Relaxed structures from a DFT study of these cases:
- the reaction Al(NH2)2* + F* + NH3(g) → Al(NH2)3* + HF(g) at a top Al atom (originally bonded to 6 F) on α-AlF3(01-12) at its sixfold site
- the reaction Al(NH2)3* → Al vacancy + Al(NH2)3(g) at a top Al atom (originally bonded to 6 F) on α-AlF3(01-12) at its sixfold site
- the reaction Al* + 3 F* → Al vacancy + AlF3(g) at a top Al atom (originally bonded to 6 F) on α-AlF3(01-12) at its sixfold site
- the reaction Al* + 3 F* + 3 NH3(g) → Al vacancy + Al(NH2)3(g) + 3 HF(g) at a top Al atom (originally bonded to 6 F) on α-AlF3(01-12) at its sixfold site
- the vacancy left by removing a top Al atom (originally bonded to 6 F) and 3 F on α-AlF3(01-12) at its sixfold site
- the etch reaction AlF3(s) + 3 NH3(g) → Al(NH2)3(g) + 3 HF(g) of bulk AlF3 (R-3c)
- a top Al atom (originally bonded to 6 F) carrying 2 NH2 (the surface has 2 F fewer) on α-AlF3(01-12) at its sixfold site
- a top Al atom (originally bonded to 6 F) carrying 3 NH2 (the surface has 3 F fewer) on α-AlF3(01-12) at its sixfold site

They can include metastable forms and reference structures, such as a clean host or a free molecule. Learned potentials proposed many of the starting structures, and made any amorphous part.

A slab (Al48F141H6N3), relaxed in r2SCAN+rVV10 with the first 56 atoms held:
198
Lattice="13.872 0 0 0.5614 13.8607 0 0 0 30" pbc="T T F"
F 6.68 0.451 6
F 13.616 0.451 6.001
F 3.353 3.916 6
F 10.285 3.914 6.001
F 6.958 7.379 6.001
F 13.898 7.383 6
F 3.633 10.847 6
F 10.57 10.849 6
F 1.965 0.369 7.363
F 8.901 0.369 7.363
F 3.991 1.794 7.396
F 10.927 1.794 7.397
F 5.574 3.834 7.363
F 12.509 3.834 7.362
F 0.663 5.26 7.395
F 7.6 5.259 7.396
F 2.246 7.3 7.363
F 9.181 7.299 7.362
F 4.272 8.725 7.396
F 11.207 8.725 7.395
F 5.854 10.765 7.363
F 12.791 10.765 7.363
F 0.944 12.19 7.396
F 7.88 12.19 7.396
Al 0.153 0.141 7.579
Al 7.089 0.141 7.579
Al 3.762 3.606 7.579
Al 10.697 3.606 7.58
Al 0.434 7.072 7.579
Al 7.37 7.071 7.579
Al 4.042 10.536 7.579
Al 10.978 10.537 7.579
Al 3.605 0.18 7.966
Al 10.541 0.18 7.967
Al 0.277 3.646 7.966
Al 7.214 3.645 7.967
Al 3.886 7.111 7.966
Al 10.822 7.111 7.965
Al 0.559 10.576 7.966
Al 7.494 10.576 7.966
F 6.93 1.913 8.076
F 13.866 1.913 8.076
F 2.002 3.298 8.083
F 8.938 3.297 8.086
F 3.603 5.378 8.076
F 10.539 5.378 8.075
F 5.611 6.763 8.085
F 12.546 6.763 8.082
F 7.211 8.843 8.075
F 14.147 8.843 8.077
F 2.283 10.227 8.084
F 9.219 10.228 8.083
F 3.883 12.308 8.076
F 10.819 12.308 8.077
F 5.891 13.693 8.084
F 12.827 13.693 8.084
F 4.144 3.344 9.419
F 11.068 3.355 9.441
F 0.811 6.791 9.416
F 7.751 6.812 9.423
F 4.432 10.269 9.418
F 11.357 10.267 9.425
F 1.076 13.741 9.447
F 8.017 13.755 9.431
F 3.273 0.603 9.615
F 10.26 0.583 9.625
F 6.907 4.074 9.614
F 13.825 4.059 9.612
F 3.571 7.541 9.614
F 10.517 7.504 9.629
F 7.178 11.007 9.604
F 14.117 11.006 9.608
F 5.441 0.619 10.839
F 2.125 4.063 10.838
F 0.955 8.929 10.835
F 2.425 10.995 10.843
F 0.658 1.999 10.921
F 7.605 2.027 10.919
F 9.072 4.071 10.905
F 4.272 5.495 10.882
F 12.667 7.512 10.884
F 5.736 7.552 10.879
F 7.893 8.957 10.852
F 9.36 10.998 10.879
F 4.563 12.421 10.88
F 11.522 12.402 10.912
F 12.391 0.573 10.96
F 11.196 5.463 10.991
Al 3.873 3.752 11.132
Al 0.554 7.2 11.128
Al 7.488 7.228 11.137
Al 4.172 10.682 11.132
Al 11.112 10.666 11.146
Al 0.274 0.255 11.182
Al 7.184 0.287 11.17
Al 10.812 3.713 11.177
Al 0.417 3.741 11.334
Al 7.344 3.765 11.346
Al 0.718 10.654 11.324
Al 7.636 10.687 11.323
Al 3.75 0.293 11.352
Al 10.666 0.254 11.385
Al 4.025 7.224 11.35
Al 10.957 7.209 11.377
F 10.43 2.008 11.605
F 3.486 2.057 11.613
F 5.587 3.443 11.607
F 12.54 3.405 11.609
F 7.09 5.539 11.595
F 14.038 5.506 11.601
F 2.271 6.89 11.615
F 9.201 6.905 11.633
F 3.769 8.985 11.615
F 10.715 8.975 11.629
F 5.884 10.345 11.602
F 12.835 10.318 11.588
F 7.354 12.433 11.586
F 14.336 12.405 11.625
F 2.559 13.817 11.637
F 9.475 13.765 11.57
F 6.791 0.717 12.88
F 13.84 0.675 12.949
F 3.529 4.229 12.864
F 7.194 7.729 12.877
F 14.111 7.679 12.86
F 3.875 11.161 12.87
F 10.824 11.152 12.885
F 0.852 3.508 13.036
F 10.508 4.014 12.965
F 1.196 10.318 13.006
F 8.031 10.386 13.03
F 4.16 0.041 13.071
F 7.733 3.575 13.054
F 4.427 6.958 13.072
F 11.345 6.97 13.111
F 11.026 0.025 13.172
F 8.981 1.075 13.801
F 13.043 11.028 14.17
F 8.273 12.592 14.176
F 12.639 3.98 14.31
F 5.685 4.252 14.312
F 1.369 12.487 14.261
F 0.919 5.623 14.391
F 7.859 5.702 14.415
F 2.405 7.577 14.4
F 4.576 9.112 14.383
F 6.05 11.077 14.435
F 2.224 0.657 14.457
F 4.295 2.21 14.458
Al 3.967 3.941 14.512
Al 0.663 7.364 14.505
Al 7.603 7.443 14.533
F 9.358 7.608 14.476
F 11.545 9.095 14.523
Al 4.297 10.847 14.515
Al 11.307 10.846 14.527
Al 0.522 0.365 14.575
Al 7.376 0.505 14.572
Al 10.9 3.803 14.65
Al 0.891 10.798 14.799
Al 7.846 10.902 14.813
Al 3.979 0.425 14.928
Al 10.198 0.368 14.883
Al 0.543 3.874 14.851
Al 7.411 3.967 14.858
Al 4.173 7.375 14.904
F 0.324 2.094 15.025
F 7.034 2.211 15.005
Al 11.121 7.324 14.953
F 9.623 10.545 15.015
F 5.733 0.072 15.095
F 2.349 3.625 15.114
F 9.191 3.642 15.125
F 3.848 5.583 15.15
F 12.925 7.034 15.122
F 5.977 7.117 15.119
F 0.552 9.01 15.098
F 7.506 9.095 15.144
F 2.675 10.494 15.113
F 4.174 12.477 15.141
F 10.851 5.494 15.155
N 11.129 2.011 15.418
H 12.12 1.79 15.528
N 11.37 12.482 15.523
F 13.133 0.027 15.633
H 12.354 12.613 15.786
N 8.598 0.31 16.068
F 14.313 11.241 16.348
H 10.815 2.132 16.385
F 14.009 4.263 16.424
F 7.69 11.449 16.393
H 10.879 12.343 16.404
F 3.693 0.817 16.523
F 7.088 4.347 16.455
F 3.865 7.827 16.477
F 10.829 7.681 16.552
H 8.956 13.332 16.608
H 8.475 1.087 16.711

A slab (Al48F141H6N3), relaxed in r2SCAN+rVV10 with the first 56 atoms held:
198
Lattice="13.872 0 0 0.5614 13.8607 0 0 0 30" pbc="T T F"
F 6.68 0.451 6
F 13.616 0.451 6.001
F 3.353 3.916 6
F 10.285 3.914 6.001
F 6.958 7.379 6.001
F 13.898 7.383 6
F 3.633 10.847 6
F 10.57 10.849 6
F 1.965 0.369 7.363
F 8.901 0.369 7.363
F 3.991 1.794 7.396
F 10.927 1.794 7.397
F 5.574 3.834 7.363
F 12.509 3.834 7.362
F 0.663 5.26 7.395
F 7.6 5.259 7.396
F 2.246 7.3 7.363
F 9.181 7.299 7.362
F 4.272 8.725 7.396
F 11.207 8.725 7.395
F 5.854 10.765 7.363
F 12.791 10.765 7.363
F 0.944 12.19 7.396
F 7.88 12.19 7.396
Al 0.153 0.141 7.579
Al 7.089 0.141 7.579
Al 3.762 3.606 7.579
Al 10.697 3.606 7.58
Al 0.434 7.072 7.579
Al 7.37 7.071 7.579
Al 4.042 10.536 7.579
Al 10.978 10.537 7.579
Al 3.605 0.18 7.966
Al 10.541 0.18 7.967
Al 0.277 3.646 7.966
Al 7.214 3.645 7.967
Al 3.886 7.111 7.966
Al 10.822 7.111 7.965
Al 0.559 10.576 7.966
Al 7.494 10.576 7.966
F 6.93 1.913 8.076
F 13.866 1.913 8.076
F 2.002 3.298 8.083
F 8.938 3.297 8.086
F 3.603 5.378 8.076
F 10.539 5.378 8.075
F 5.611 6.763 8.085
F 12.546 6.763 8.082
F 7.211 8.843 8.075
F 14.147 8.843 8.077
F 2.283 10.227 8.084
F 9.219 10.228 8.083
F 3.883 12.308 8.076
F 10.819 12.308 8.077
F 5.891 13.693 8.084
F 12.827 13.693 8.084
F 4.132 3.335 9.419
F 11.062 3.353 9.431
F 0.811 6.795 9.421
F 7.747 6.801 9.417
F 4.423 10.272 9.42
F 11.349 10.284 9.443
F 1.079 13.739 9.44
F 8.008 13.739 9.433
F 3.322 0.596 9.628
F 10.265 0.561 9.628
F 6.89 4.08 9.603
F 13.85 4.067 9.613
F 3.571 7.536 9.615
F 10.514 7.548 9.615
F 7.188 11.012 9.609
F 14.119 11 9.612
F 11.218 5.492 10.847
F 0.669 2.001 10.906
F 7.598 2.013 10.876
F 2.133 4.064 10.873
F 9.052 4.085 10.9
F 4.27 5.482 10.885
F 5.734 7.538 10.877
F 12.677 7.529 10.889
F 0.96 8.93 10.857
F 7.882 8.943 10.85
F 2.419 10.995 10.862
F 9.356 10.993 10.913
F 4.566 12.415 10.899
F 5.473 0.607 10.981
F 12.388 0.592 10.972
F 11.524 12.402 10.956
Al 3.874 3.739 11.136
Al 0.554 7.198 11.136
Al 7.489 7.208 11.132
Al 4.164 10.672 11.137
Al 0.275 0.262 11.167
Al 7.229 0.271 11.164
Al 10.812 3.758 11.171
Al 11.109 10.665 11.179
Al 0.416 3.74 11.345
Al 7.336 3.752 11.32
Al 4.024 7.212 11.348
Al 0.707 10.655 11.332
Al 7.631 10.67 11.33
Al 3.747 0.279 11.376
Al 10.675 0.273 11.401
Al 10.961 7.199 11.356
F 3.48 2.04 11.625
F 10.365 2.041 11.552
F 5.581 3.413 11.575
F 12.544 3.412 11.582
F 7.078 5.518 11.595
F 14.042 5.504 11.616
F 2.272 6.882 11.614
F 9.203 6.886 11.607
F 3.769 8.976 11.616
F 10.716 8.964 11.639
F 5.874 10.343 11.591
F 12.834 10.319 11.606
F 7.375 12.431 11.618
F 14.331 12.414 11.619
F 2.557 13.808 11.629
F 9.499 13.77 11.58
F 7.11 0.725 12.937
F 13.85 0.7 12.919
F 3.61 4.191 12.891
F 10.579 4.29 12.879
F 7.191 7.67 12.875
F 14.126 7.659 12.881
F 3.866 11.136 12.883
F 10.827 11.11 12.94
F 0.878 3.491 13.048
F 7.621 3.484 13.031
F 1.155 10.326 13.029
F 7.979 10.331 13.029
F 4.112 0.001 13.111
F 4.419 6.943 13.068
F 11.343 6.913 13.078
F 11.469 13.848 13.192
F 11.449 2.208 13.725
F 12.762 4.228 14.307
F 12.988 10.976 14.263
F 1.24 12.496 14.279
F 8.261 12.479 14.253
F 4.279 2.124 14.43
F 7.854 5.594 14.403
F 2.411 7.608 14.404
F 4.564 9.072 14.429
F 6.027 11.026 14.422
Al 3.989 3.866 14.545
F 1.036 5.619 14.474
Al 0.672 7.344 14.527
Al 7.591 7.334 14.524
F 9.334 7.537 14.469
F 11.566 8.968 14.459
Al 4.282 10.806 14.526
Al 7.44 0.344 14.611
Al 0.392 0.37 14.568
F 2.137 0.586 14.595
Al 11.04 3.814 14.576
F 5.727 4.096 14.583
Al 11.239 10.671 14.581
F 9.283 3.411 14.777
Al 0.849 10.77 14.822
Al 7.807 10.76 14.84
Al 11.034 0.974 14.896
Al 7.531 3.832 14.859
Al 0.577 3.88 14.869
Al 11.111 7.239 14.934
Al 4.163 7.324 14.905
Al 3.955 0.372 14.953
F 0.242 2.086 15.044
F 9.542 10.302 14.954
F 5.769 0.018 15.079
F 7.183 2.042 15.073
F 2.368 3.536 15.127
F 3.829 5.53 15.113
F 5.958 6.999 15.097
F 12.936 6.957 15.107
F 0.531 8.987 15.145
F 7.422 8.977 15.143
F 2.644 10.489 15.099
F 10.774 5.473 15.153
F 4.178 12.434 15.178
N 9.223 0.436 15.428
N 12.614 0.054 15.504
H 13.005 12.914 15.616
F 11.223 11.928 15.705
H 9.964 13.344 15.77
N 11.25 2.59 16.088
H 9.065 0.995 16.268
F 0.492 11.298 16.374
F 7.619 11.317 16.405
H 12.743 0.371 16.466
H 12.165 2.692 16.526
F 0.215 4.169 16.48
F 7.5 4.167 16.495
F 3.871 7.727 16.494
F 10.85 7.662 16.524
F 3.772 0.794 16.553
H 10.583 2.783 16.829

A slab (Al48F141H6N3), relaxed in r2SCAN+rVV10 with the first 56 atoms held:
198
Lattice="13.872 0 0 0.5614 13.8607 0 0 0 30" pbc="T T F"
F 6.68 0.451 6
F 13.616 0.451 6.001
F 3.353 3.916 6
F 10.285 3.914 6.001
F 6.958 7.379 6.001
F 13.898 7.383 6
F 3.633 10.847 6
F 10.57 10.849 6
F 1.965 0.369 7.363
F 8.901 0.369 7.363
F 3.991 1.794 7.396
F 10.927 1.794 7.397
F 5.574 3.834 7.363
F 12.509 3.834 7.362
F 0.663 5.26 7.395
F 7.6 5.259 7.396
F 2.246 7.3 7.363
F 9.181 7.299 7.362
F 4.272 8.725 7.396
F 11.207 8.725 7.395
F 5.854 10.765 7.363
F 12.791 10.765 7.363
F 0.944 12.19 7.396
F 7.88 12.19 7.396
Al 0.153 0.141 7.579
Al 7.089 0.141 7.579
Al 3.762 3.606 7.579
Al 10.697 3.606 7.58
Al 0.434 7.072 7.579
Al 7.37 7.071 7.579
Al 4.042 10.536 7.579
Al 10.978 10.537 7.579
Al 3.605 0.18 7.966
Al 10.541 0.18 7.967
Al 0.277 3.646 7.966
Al 7.214 3.645 7.967
Al 3.886 7.111 7.966
Al 10.822 7.111 7.965
Al 0.559 10.576 7.966
Al 7.494 10.576 7.966
F 6.93 1.913 8.076
F 13.866 1.913 8.076
F 2.002 3.298 8.083
F 8.938 3.297 8.086
F 3.603 5.378 8.076
F 10.539 5.378 8.075
F 5.611 6.763 8.085
F 12.546 6.763 8.082
F 7.211 8.843 8.075
F 14.147 8.843 8.077
F 2.283 10.227 8.084
F 9.219 10.228 8.083
F 3.883 12.308 8.076
F 10.819 12.308 8.077
F 5.891 13.693 8.084
F 12.827 13.693 8.084
F 4.138 3.343 9.419
F 11.069 3.349 9.441
F 0.801 6.799 9.42
F 7.747 6.803 9.416
F 4.415 10.271 9.419
F 11.352 10.268 9.431
F 1.11 13.73 9.417
F 8.021 13.761 9.473
F 3.328 0.603 9.625
F 10.244 0.604 9.615
F 6.907 4.056 9.616
F 13.821 4.075 9.606
F 3.558 7.535 9.612
F 10.511 7.514 9.626
F 7.176 11.01 9.607
F 14.096 11.008 9.605
F 2.122 4.074 10.838
F 0.928 8.941 10.849
F 7.874 8.946 10.839
F 12.421 0.597 10.851
F 0.679 2.016 10.878
F 7.618 2.012 10.938
F 9.072 4.055 10.903
F 4.258 5.489 10.889
F 5.718 7.537 10.867
F 12.654 7.52 10.889
F 2.4 10.992 10.855
F 9.351 10.994 10.876
F 4.56 12.415 10.89
F 11.536 12.404 10.885
F 5.484 0.609 10.975
F 11.193 5.47 10.972
Al 0.296 0.272 11.133
Al 3.869 3.745 11.135
Al 0.538 7.207 11.131
Al 7.472 7.216 11.129
Al 4.155 10.679 11.134
Al 10.814 3.722 11.174
Al 11.092 10.676 11.152
Al 7.243 0.273 11.251
Al 10.718 0.265 11.331
Al 7.341 3.747 11.349
Al 0.417 3.75 11.325
Al 4.009 7.218 11.349
Al 0.686 10.67 11.318
Al 7.623 10.673 11.331
Al 3.767 0.286 11.374
Al 10.941 7.215 11.374
F 10.463 2.007 11.634
F 3.479 2.05 11.615
F 5.58 3.434 11.601
F 12.543 3.407 11.6
F 7.087 5.522 11.582
F 14.028 5.512 11.605
F 2.252 6.897 11.613
F 9.189 6.904 11.623
F 3.754 8.981 11.609
F 10.703 8.983 11.636
F 5.864 10.345 11.593
F 12.809 10.344 11.612
F 7.391 12.42 11.623
F 14.323 12.431 11.601
F 2.563 13.815 11.612
F 9.558 13.775 11.627
F 13.851 0.727 12.877
F 3.514 4.207 12.868
F 7.157 7.697 12.858
F 14.092 7.68 12.87
F 3.821 11.139 12.869
F 10.79 11.194 12.897
F 7.051 0.675 12.995
F 0.839 3.513 13.033
F 7.713 3.534 13.049
F 10.508 4.056 12.95
F 1.081 10.335 13.024
F 7.997 10.335 13.022
F 4.117 0.015 13.094
F 11.28 0.026 13.074
F 4.387 6.955 13.073
F 11.317 6.965 13.107
F 1.281 12.489 14.222
F 9.276 0.724 14.276
F 12.624 4.033 14.275
F 5.655 4.158 14.335
F 12.922 11.106 14.345
F 8.237 12.477 14.288
F 0.887 5.631 14.442
F 7.793 5.656 14.361
F 2.363 7.588 14.408
F 4.52 9.089 14.424
F 11.514 9.106 14.446
F 5.991 11.049 14.352
Al 0.454 0.381 14.512
F 2.166 0.619 14.485
F 4.232 2.172 14.468
Al 3.932 3.9 14.52
Al 0.627 7.377 14.519
Al 7.544 7.376 14.514
F 9.306 7.564 14.483
Al 4.256 10.827 14.514
Al 10.884 3.89 14.643
Al 11.153 10.838 14.561
Al 10.944 0.317 14.828
Al 7.468 0.381 14.781
Al 0.508 3.878 14.843
Al 0.839 10.798 14.801
Al 7.75 10.812 14.837
Al 7.391 3.906 14.866
Al 4.132 7.343 14.915
Al 11.081 7.368 14.943
Al 3.964 0.391 14.953
F 0.253 2.088 15.008
F 7.174 2.143 15.036
F 9.515 10.368 15.007
F 5.709 0.073 15.065
F 2.3 3.605 15.119
F 9.18 3.721 15.076
F 3.803 5.548 15.131
F 5.917 7.044 15.108
F 12.891 7.063 15.125
F 0.499 9.034 15.123
F 7.391 9.009 15.102
F 2.613 10.494 15.089
F 10.849 5.553 15.192
F 4.141 12.444 15.163
N 11.112 2.178 15.523
N 13.358 13.844 15.543
N 10.972 12.468 15.59
H 10.004 12.567 15.922
H 13.469 12.878 15.862
H 11.98 2.263 16.048
H 10.363 2.203 16.221
F 8.091 0.106 16.336
H 12.866 0.517 16.408
F 13.928 4.185 16.427
F 7.066 4.354 16.443
F 7.493 11.205 16.432
F 0.474 11.329 16.366
H 11.506 12.338 16.449
F 3.633 0.784 16.538
F 3.805 7.76 16.493
F 10.823 7.795 16.53

A slab (Al48F141H6N3), relaxed in r2SCAN+rVV10 with the first 56 atoms held:
198
Lattice="13.872 0 0 0.5614 13.8607 0 0 0 30" pbc="T T F"
F 6.68 0.451 6
F 13.616 0.451 6.001
F 3.353 3.916 6
F 10.285 3.914 6.001
F 6.958 7.379 6.001
F 13.898 7.383 6
F 3.633 10.847 6
F 10.57 10.849 6
F 1.965 0.369 7.363
F 8.901 0.369 7.363
F 3.991 1.794 7.396
F 10.927 1.794 7.397
F 5.574 3.834 7.363
F 12.509 3.834 7.362
F 0.663 5.26 7.395
F 7.6 5.259 7.396
F 2.246 7.3 7.363
F 9.181 7.299 7.362
F 4.272 8.725 7.396
F 11.207 8.725 7.395
F 5.854 10.765 7.363
F 12.791 10.765 7.363
F 0.944 12.19 7.396
F 7.88 12.19 7.396
Al 0.153 0.141 7.579
Al 7.089 0.141 7.579
Al 3.762 3.606 7.579
Al 10.697 3.606 7.58
Al 0.434 7.072 7.579
Al 7.37 7.071 7.579
Al 4.042 10.536 7.579
Al 10.978 10.537 7.579
Al 3.605 0.18 7.966
Al 10.541 0.18 7.967
Al 0.277 3.646 7.966
Al 7.214 3.645 7.967
Al 3.886 7.111 7.966
Al 10.822 7.111 7.965
Al 0.559 10.576 7.966
Al 7.494 10.576 7.966
F 6.93 1.913 8.076
F 13.866 1.913 8.076
F 2.002 3.298 8.083
F 8.938 3.297 8.086
F 3.603 5.378 8.076
F 10.539 5.378 8.075
F 5.611 6.763 8.085
F 12.546 6.763 8.082
F 7.211 8.843 8.075
F 14.147 8.843 8.077
F 2.283 10.227 8.084
F 9.219 10.228 8.083
F 3.883 12.308 8.076
F 10.819 12.308 8.077
F 5.891 13.693 8.084
F 12.827 13.693 8.084
F 4.136 3.344 9.422
F 11.069 3.349 9.429
F 0.808 6.798 9.421
F 7.746 6.806 9.418
F 4.42 10.274 9.426
F 11.373 10.256 9.406
F 1.1 13.737 9.434
F 8.007 13.758 9.455
F 3.317 0.595 9.628
F 10.263 0.592 9.621
F 6.898 4.066 9.614
F 13.826 4.071 9.609
F 3.562 7.538 9.615
F 10.504 7.515 9.618
F 7.166 11.005 9.606
F 14.115 11.002 9.612
F 2.12 4.071 10.847
F 7.883 8.949 10.847
F 9.354 10.985 10.829
F 12.419 0.596 10.889
F 0.674 2.011 10.902
F 7.607 2.02 10.923
F 9.061 4.066 10.894
F 4.26 5.491 10.894
F 11.191 5.466 10.93
F 5.724 7.542 10.866
F 12.661 7.512 10.882
F 0.941 8.938 10.857
F 2.414 10.989 10.881
F 4.567 12.417 10.907
F 11.539 12.4 10.885
F 5.465 0.605 10.957
Al 3.866 3.746 11.137
Al 0.545 7.204 11.132
Al 7.475 7.22 11.131
Al 4.171 10.68 11.143
Al 11.102 10.667 11.106
Al 0.285 0.268 11.164
Al 7.229 0.278 11.219
Al 10.807 3.721 11.156
Al 0.411 3.745 11.331
Al 7.336 3.753 11.346
Al 0.698 10.665 11.334
Al 7.64 10.678 11.325
Al 3.755 0.287 11.385
Al 10.709 0.266 11.377
Al 4.016 7.22 11.351
Al 10.944 7.2 11.356
F 10.444 2.023 11.604
F 3.478 2.052 11.621
F 5.575 3.438 11.604
F 12.536 3.413 11.599
F 7.081 5.53 11.591
F 14.035 5.51 11.612
F 2.261 6.897 11.618
F 9.188 6.9 11.622
F 3.769 8.983 11.622
F 10.711 8.968 11.601
F 5.884 10.343 11.611
F 12.817 10.333 11.606
F 7.388 12.42 11.614
F 14.327 12.42 11.618
F 2.561 13.812 11.627
F 9.528 13.757 11.579
F 10.772 11.135 12.824
F 13.861 0.712 12.92
F 10.495 4.095 12.925
F 3.515 4.209 12.875
F 7.158 7.728 12.863
F 14.096 7.684 12.87
F 3.863 11.154 12.884
F 6.968 0.694 12.95
F 0.838 3.502 13.043
F 1.091 10.333 13.048
F 8.057 10.37 13.031
F 4.087 0.033 13.131
F 11.216 0.059 13.104
F 7.691 3.542 13.055
F 11.317 6.908 13.081
F 4.416 6.958 13.075
F 9.208 0.993 13.885
F 12.631 4.114 14.234
F 11.503 9.048 14.302
F 1.179 12.485 14.268
F 8.319 12.534 14.261
F 5.645 4.132 14.371
F 0.919 5.634 14.441
F 7.757 5.686 14.364
F 2.386 7.593 14.37
F 4.553 9.104 14.427
Al 11.195 10.766 14.444
F 12.937 11.001 14.406
F 6.053 11.057 14.381
F 4.198 2.164 14.476
Al 3.914 3.898 14.528
Al 0.649 7.373 14.512
Al 7.551 7.417 14.517
F 9.311 7.563 14.456
Al 4.306 10.84 14.523
Al 0.332 0.36 14.595
Al 10.884 3.941 14.61
Al 7.59 0.451 14.662
F 2.089 0.551 14.678
Al 0.49 3.885 14.837
Al 0.867 10.784 14.848
Al 7.827 10.863 14.834
Al 10.606 0.411 14.94
Al 7.394 3.937 14.868
Al 4.139 7.354 14.907
Al 11.094 7.359 14.905
Al 4.003 0.391 14.987
F 0.179 2.092 15.037
F 11.018 12.408 15.025
F 5.819 0.11 15.088
F 7.213 2.158 15.089
F 2.284 3.603 15.131
F 9.175 3.775 15.061
F 3.814 5.555 15.131
F 5.931 7.102 15.135
F 12.901 7.063 15.1
F 7.46 9.059 15.128
F 9.603 10.413 15.066
F 2.656 10.528 15.089
F 10.843 5.582 15.213
F 0.55 9.01 15.158
F 4.226 12.448 15.202
N 11.127 2.288 15.493
N 13.138 13.845 15.587
H 12.088 2.26 15.819
H 13.199 12.863 15.861
N 8.933 0.263 16.138
H 10.568 2.394 16.34
F 13.914 4.214 16.417
F 0.534 11.299 16.416
F 7.614 11.349 16.419
H 12.672 0.458 16.486
F 7.083 4.358 16.458
F 3.786 7.774 16.48
F 10.844 7.872 16.471
F 3.788 0.793 16.588
H 9.394 13.255 16.658
H 8.772 0.992 16.829
